DFT results

HSE06 predicts that interstitial Ag in hafnon (hafnium silicate) (with the pure elements as reservoirs) (remark: a lower state may be missing; not checked against measurements) has a defect formation energy at mid-gap of 5.69 eV, a favoured charge state with the Fermi energy at the middle of the band gap of 1 e, a formation energy at the VBM for charge state +3 of 0.63 eV, a formation energy at the VBM for charge state +2 of 0.81 eV, a formation energy at the VBM for charge state +1 of 2.07 eV and a formation energy at the VBM for charge state -1 of 12.96 eV.